Computed values

| formula | space group | case | theory | remark | result | experiment |
|---|---|---|---|---|---|---|
| YRe2 | P63/mmc | (10-10) surface, 14.1 Å film | DFT-r2SCAN | - | calculated energy gap 0.00 eV | bulk YRe2 (C14, P63/mmc): band gap = 0 eV (a metal, no gap) |
| TiNbB<sub>4</sub> | P6/mmm | point defect P<sub>B</sub>, 1/16 substitution | DFT-PBEsol | - | near-Fermi-level density of states (DOS, window half-width ≈ 0.4 eV) 0.313 states/eV per atom | - |
| Au5Ag | C2/m | (110) surface, 5.4 Å film | DFT-r2SCAN | - | near-Fermi-level density of states (DOS, window half-width ≈ 0.2 eV) 0.241 states/eV per atom | - |
| W<sub>2</sub>MoS<sub>9</sub> | Cmmm | - | DFT-PBEsol | - | calculated energy gap 0.00 eV | - |
| MgZn4S5 | - | (11-20) film, about 8 Å thick (on the ordered crystal's own axes), with Te for the outermost S | DFT-PBE | - | calculated direct band gap 2.282 eV | - |
| LiFeP | P4/nmm | - | DFT-r2SCAN | - | near-Fermi-level density of states (DOS, window half-width ≈ 0.2 eV) 0.475 states/eV per atom | - |
| MnBi2Se4 | P-1 | Sb substituting for Bi (7-fold site), 1 in 8 | DFT-r2SCAN | not the ground state | energy of substitution 0.33 eV | - |
| In<sub>4</sub>Se<sub>3</sub>S | C2/m | - | PBE0 | - | calculated maximum bandgap in the neighbourhood of the Fermi energy 1.688 eV; calculated E<sub>gap</sub> (HOMO-LUMO) 1.688 eV | - |